r2SCAN predicts that orthorhombic In<sub>4</sub>AlP<sub>4</sub>Sb [Imm2] has a lowest optical phonon at the zone centre (negative if imaginary) of 39.22 cm⁻¹.

HSE06 predicts that rhombohedral La<sub>3</sub>Co<sub>7</sub>Pd<sub>2</sub> [R-3m] (cell parameters taken from La<sub>3</sub>Ir<sub>7</sub>Pd<sub>2</sub>) (remark: doubtful: the cell isn't fully relaxed) has a density of states within about 0.4 eV of the Fermi level of 0.480 states/eV per atom, a spin polarisation near the Fermi level of -18.77 % and a largest spin moment on one atom of 2.089 μB.

LDA predicts that PbMgZn2Te4 [P3m1] has an electron effective mass of 0.61 electron masses.

PBEsol predicts that hexagonal Zr<sub>4</sub>PbC<sub>2</sub>Se [P-6m2] has a bulk modulus of 141 GPa.